Formula & Space group & Case & Functional & Remark & Result \\
\hline
(010)-oriented orthorhombic Y$_3$Ni$_2$Si$_2$ surface & #71 & film 10.1 angstroms in thickness & PBEsol & - & density of states within about 0.2 eV of the Fermi energy 1.008 states/eV per atom \\
(10-10)-oriented hexagonal Mg$_2$NiSi surface & #194 & film 3.5 angstroms in thickness & r2SCAN & - & surface energy γ 1.25 J/m^2 \\
(11-20)-oriented rhombohedral Y$_4$CuZn$_2$Ga surface & #166 & film 12.4 angstroms in thickness & r2SCAN & - & average nearest-neighbour interatomic distance 2.966 Å; film thickness measured between the outermost atomic centers 10.04 Å; minimum atomic pair distance r$_{min}$ 2.797 Å \\
(100)-oriented tetragonal KAgSe surface & #129 & film 4.4 angstroms in thickness & HSEsol & doubtful: it includes the strain energy of another functional's geometry & surface energy γ 0.33 J/m^2 \\
tetragonal Zr$_4$NbZn$_3$ & #123 & - & optB88-vdW & - & E$_{form}$ -0.18 eV/atom \\
(110)-oriented tetragonal Au$_8$Ge surface & #139 & film 12.3 angstroms in thickness & LDA & - & density of states within about 0.2 eV of the Fermi energy 0.290 states/eV per atom \\
monoclinic VPdTe$_4$ & #8 & - & HSE03 & - & theoretical energy gap 0.00 eV \\
(101)-oriented tetragonal Sr$_2$Sb$_2$Te surface & #139 & film 8.3 angstroms in thickness & HISS & - & theoretical E$_g$ (direct) 0.749 eV \\
tetragonal Sr$_2$CoOsO$_6$ & - & - & HSE06 & - & net magnetic moment μ 0.50 Bohr magnetons per atom \\
cubic Ra$_2$Si & #225 & - & HSE06 & doubtful: it includes the strain energy of another functional's geometry & E$_{form}$ -0.18 eV/atom \\
tetragonal LaIr$_2$GeP & #129 & neutral point defect $\mathrm{P_{Ir}}$ (4-fold site), calculated in a cell of 30 atoms & r2SCAN & - & average outward relaxation of the first-neighbor shell around the defect 0.174 Å; largest displacement of a host atom 0.361 Å \\
(11-20)-oriented hexagonal RhSn surface & #194 & film 7.8 angstroms in thickness & r2SCAN+SOC & - & work function Φ 4.42 eV \\